Calculated properties

According to PBEsol on HSE06 geometries, a S_C-Be_Si pair in 4H-CSi in P63mc, no. 186 (4H host, Si-sublattice h site and C-sublattice k site, +1 charge state, spin-1/2, near-C1 symmetry) has an integrated spin density summed over all Be sites of 0.04 electrons, an integrated spin density summed over all C sites of 0.86 electrons, an integrated spin density summed over all S sites of 0.02 electrons and an integrated spin density summed over all Si sites of 0.08 electrons.
At the DFT-r2SCAN level, an O atom (bonded to 2 In and 2 Zn; 3.05 Å from the defect) at interstitial H (charge +1; as a hydroxyl; nearest metals Zn at 2.3 Å, In at 2.6 Å, In at 2.7 Å, In at 2.8 Å and In at 3.0 Å) in In-Zn-O in the amorphous phase (In:Zn at. ratio 2:1) (remark: such values missed their lab check; a learned potential made the glass) shows an electric quadrupole coupling constant C_Q of the O-17 nucleus of -3.20 MHz and a quadrupolar asymmetry parameter ηQ of 0.50.
According to TASK, a Si vacancy near the interface of nitrided SiO2 on the polar faces of 4H-SiC (5.8 Å into the 4H-SiC from interface 1, the Si face, (0001), of 4H-SiC against nitrided SiO2, at a site bonded to 4 C) (remark: one site in one model; shallow levels aren't counted; the defect moves or rebonds away from this site; includes a wider rearrangement of the stack) has a trap charge state in equilibrium with EF at Ev of 4H-SiC of 2 e and a defect charge state with the Fermi level at the conduction band edge of 4H-SiC of -3 e.
According to DFT-r2SCAN, an O atom (bonded to 2 Ga and 1 Zn; 3.91 Å from the defect) at interstitial H (charge -1; as H on metal; nearest metals Ga at 1.6 Å, Zn at 1.8 Å, Ga at 2.8 Å, Ga at 2.9 Å and Ga at 3.0 Å) in amorphous oxide with a metal composition of In:Ga:Zn = 1:4:1 (remark: not checked against measurements; a learned potential made the glass; usually not the lowest form at this charge; without the cell's charged background, about 0.2 eV higher per unit of positive charge; with the core hole its sign may differ) has an O 1s binding energy shift in the initial-state approximation, relative to the O mean in the pristine film of 0.65 eV and a defect-induced initial-state shift in the O 1s binding energy of the same atom of -0.14 eV.
According to r2SCAN+rVV10, the reaction Si-C + CH3OH → Si-OCH3 + H-C of one molecule with one Si-C bond in OSG (SiCOH) with a Si-CH2-Si to Si-O-Si ratio of 1:3 (Si32C16O48H32 cell) (attack at the Si of one SiO2C2 unit, 1.85 Å bond taken as typical, leaving C attached to 2 H and 2 Si at 109°, 109° and 110° to this bond) (remark: barely checked against measurements; the glass is a bond-switching model; probably about 0.2 eV too low, to judge by coupled cluster on molecules) has an ETS (vs. free gas + empty glass) of 1.79 eV and a barrier to reaction from the molecule's energetically most favourable state beside the bond of 2.00 eV.
At the DD-RSH-CAM level, Au_Sb in orthorhombic Sb2Se3 in Pnma, no. 62 (Wyckoff position 4c, coordinated by 6 Se at an average distance of 2.95 Å) shows a lower limit of the stable charge states of -2 e.
According to r2SCAN+rVV10, a free-standing (-111) film of 6 cation layers cut from monoclinic (P21/c) HfO2 (with 2 H2O taken up on each face per 44 Å² cell) (remark: not checked against measurements) has a mean bond distance from surface OH to its 2 neighbouring cations of 2.19 Å, an average q_Bader of surface OH bound to 2 cations of -0.69 e, a mean metal–ligand bond length of surface H2O species attached to 1 metal centre of 2.27 Å and an average Bader charge per surface H2O with 1 cation neighbor of 0.02 e.
According to r2SCAN-D4/SMD//B3LYP-D4, the rupture of the Si–N linkage upon OH⁻ attack on SiF3–NHSiH3 (a molecular model of silicon nitride) in aqueous media (plus 4 explicit H2O, etchant conc. 1 M, proceeding associatively) (remark: this method missed its lab check; the change with temperature is unreliable; ωB97M-V's Si-N barriers are far below those from measured etch rates) has a log10(k_Eyring/s⁻¹) per bond at 80 °C with 1 mol/L etchant of 6.1.
At the DFT-r2SCAN level, an O_i-O_i pair in β-Ga2O3 in C2/m, no. 12 (charge 0, at a 3-fold site of O, C1 but nearly Cs symmetry, atom: one of the defect's two O, with 1 O and 1 Ga as neighbours) shows an Einstein frequency along the stiffest axis (all other atoms fixed) of 704 1/cm, a second-highest vibrational wavenumber from the single-atom partial Hessian (all other atoms frozen) of 470 1/cm and an Einstein-oscillator wavenumber ν̃_E for one atom vibrating along its axis of smallest force constant in an otherwise rigid lattice of 199 1/cm.
At the harmonic transition-state theory on rev-vdW-DF2 level, the fragmentation of surface-bound Ni(CH3N(CH3)CH2C(CH3)O) into adsorbed atomic nickel and adsorbed CH3N(CH3)CH2C(CH3)O on the aluminum-terminated Ni2Al3(10-11) facet (remark: this method missed its lab check on barriers; the saddle has no imaginary mode on a rigid slab; a lower minimum than the products' lies just after the saddle; an earlier saddle may be higher) shows a log10(k_rev/s⁻¹) at 300 °C, per site at unit coverages of 3.3.
According to ωB97M-V/SMD//B3LYP-D4, the aqueous oxidation of the Si-H bond of Si-H at a corner of a ten-atom cage cut from silicon and capped with H, as on a (111) face (a cluster model of silicon) by H2SO5 (3 additional explicit water molecules, 1 M preassociated etchant, single-step oxidation) (remark: this method missed its lab check; probably too high, as this functional overestimates saddles with a long O-O bond) has a GTS − G_reactants (separated reactants) for forming Si-O and H-O, breaking Si-H and O-O and transferring H, at 25 °C of 136.8 kJ/mol.
At the RPBE level, one W adatom on 0.25 ML N/Pt(111) (remark: not checked against measurements; the adatom is metastable, as it's lower once it enters or rearranges the surface; it may sink or react before it hops; the added element's arrangement is assumed) shows an adatom migration barrier for hopping in the most favorable direction of 1.155 eV.
At the optB88-vdW//rev-vdW-DF2 level, Ta(CO)3(ads) → Ta(CO)2(ads) + CO(ads) on ε-TaN(10-11) (N termination) (remark: the same calculation in rev-vdW-DF2 missed its lab check) shows a transition-state energy relative to the adsorbed reactant of 0.36 eV.
At the r2SCAN on r2SCAN+rVV10 geometries level, a C atom (in C6H17HfN2O; bonded to 3 H and N; C-N 1.47 Å) of the adsorbed product of the step O-Hf(NEtMe)3* + H2O → O-Hf(NEtMe)2(OH)* + HNEtMe (earlier: Hf(NEtMe)4 binds at O-H and loses NEtMe as HNEtMe) on amorphous InGaZnO4 bearing 6.9 OH groups per square nanometer (coverage 0.86 × 10¹⁴ cm⁻²) (remark: one small patch, and a learned potential made the glass; the surface is metastable, as it has a lower form; the product may have lower forms) shows an initial-state Bader charge of C (no core hole) of 0.36 e, a q_Bader(C) with the core hole (hole charge included) of -0.79 e and an increase in the adsorbate's Bader electron population with the core hole (an overestimate of the charge transfer) of 0.17.
According to HSE06 on r2SCAN geometries, an O atom (bonded to 2 Ga and 2 Zn; 2.93 Å from the defect) at interstitial H (charge -1; as H on metal; nearest metals Zn at 1.8 Å, In at 1.8 Å, In at 2.7 Å, Zn at 3.3 Å and Zn at 3.3 Å) in amorphous In-Ga-Zn oxide (In:Ga:Zn = 3:2:1) (remark: such values missed their lab check; a learned potential made the glass; usually not the lowest form at this charge) has an electric quadrupole coupling constant C_Q of the O-17 nucleus of 4.07 MHz.
At the rev-vdW-DF2 level, dissociation of adsorbed Al(CH3CH(CH2)CH3)I into adsorbed AlI and adsorbed CH3CH(CH2)CH3 on Al-terminated D023-ZrAl3(110) (remark: this method missed its lab check) shows a transition-state energy relative to the adsorbed reactant of 0.49 eV.
At the HSE06-D3(BJ)//r2SCAN+rVV10 level, the reaction Mn* + 2 Cl* + 2 H(Me2amd)(g) → Mn vacancy + Mn(Me2amd)2(g) + 2 HCl(g) (Me2amd = N,N'-dimethylacetamidinate) at a top Mn atom (originally bonded to 5 Cl) on MnCl2 (10-14) (1.58 nm² supercell) (remark: r2SCAN+rVV10 missed its lab check on which materials etch) shows an overall reaction energy per atom removed of 4.09 eV.
According to r2SCAN on r2SCAN+rVV10 geometries, a Si atom (bonded to 4 O) of intact adsorbed Si(OEt)4 on bare Al(111) (coverage 0.91 per nm²) has an initial-state Bader charge of Si (no core hole) of 3.18 e.
According to optB88-vdW on rev-vdW-DF2 geometries, an ordered monolayer of the aminosilane C12H29NSi (O-H* + R-SiMe2(NMe2) → O-SiMe2R* + HNMe2, R = octyl) on hydroxylated monoclinic ZrO2(-111), with 4.5 bridging OH per nm² (2.25 molecules per nm², 1 per cell) (remark: not checked against measurements; includes a rearrangement of the surface) has an energy of reaction per attached molecule starting from the unfunctionalised substrate and the gas (negative if downhill) of -1.81 eV.
At the PBEsol on r2SCAN geometries level, Zn migration by the vacancy mechanism in NbAl3 in I4/mmm (on Al's site, paired with a vacancy of Al) (remark: not checked against measurements) shows a vacancy–solute binding energy, positive for attraction of -0.07 eV.
At the r2SCAN-D4/SMD//B3LYP-D4 level, Ge-N scission by OH⁻ at an oxidized Ge nitride surface (aqueous, cluster model GeF3-NHGe(OH)3) (plus 3 explicit H2O, etchant conc. 1 M, proceeding associatively) (remark: this method missed its lab check) shows a G_rel of the 5th TS (Ge-N bond scission, T = 25 °C, referenced to separated reactants) of -109.6 kJ/mol and a ΔG of the product complex vs. separated reactants (25 °C) of -133.0 kJ/mol.
According to r2SCAN ΔSCF on r2SCAN+rVV10 geometries, a C atom (in C12H14Hf; bonded to H, 2 C and Hf; one of 8 alike) of the adsorbed product of the step O-H* + O-Hf(MeCp)2(OMe)* → (O)2Hf(MeCp)2* + MeOH (earlier: Hf(MeCp)2Me(OMe) binds at O-H and loses Me as CH4) on amorphous SiO2 bearing 4.1 OH groups per square nanometer (coverage 0.69 × 10¹⁴ cm⁻²) (remark: not checked against measurements; one small patch, and a learned potential made the glass; the surface is metastable, as it has a lower form; the product may have lower forms) has a core-level C 1s binding-energy shift (relative to C bonded to H, 2 C and Hf in gaseous Hf(MeCp)2Me(OMe), a mean over 4 such atoms) of 0.40 eV, an initial-state part of the C 1s shift (relative to C bonded to H, 2 C and Hf in gaseous Hf(MeCp)2Me(OMe), a mean over 4 such atoms) of 0.94 eV and a final-state (screening) part of the C 1s shift (relative to C bonded to H, 2 C and Hf in gaseous Hf(MeCp)2Me(OMe), a mean over 4 such atoms) of -0.54 eV.
According to r2SCAN+rVV10, c-CeO2(111) (fluorite, Fm-3m, free-standing slab, 6 cation layers) (1x2 slab supercell without adsorbates) (remark: not checked against measurements) has an average surface M–O_3c bond length of 2.34 Å, an average Bader charge of 3-fold coordinated surface O of -1.19 e, an average surface M–O_4c bond length of 2.34 Å and an average Bader charge of 4-fold coordinated surface O of -1.18 e.
At the binary-encounter-Bethe (BEB) theory on G0W0 levels//ωB97X-D3(BJ) level, gaseous Sn(OtBu) (name: (tert-butoxo)tin) (remark: not checked against measurements) shows a Maxwellian electron-impact ionization rate coefficient at Te = 2 eV of 1.4e-15 m³/s, a Maxwellian electron-impact ionization rate coefficient at Te = 3 eV of 6.9e-15 m³/s, a Maxwellian electron-impact ionization rate coefficient at Te = 5 eV of 3.3e-14 m³/s and a Maxwellian electron-impact ionization rate coefficient at Te = 10 eV of 1.4e-13 m³/s.